Task: estimate the r2SCAN+rVV10 result for CsPuSnTe3 [P21/m].
Answer: computed band gap with spin-orbit coupling 0.54 eV